Task: estimate the r2SCAN, with a core hole result for Lu2MoFe3 (#166) (element: Mo).
Answer: average Mo 3d5/2 binding energy (core-hole method) 226.86 eV and ΔEB of Mo 3d5/2 (max − min over sites) 0.00 eV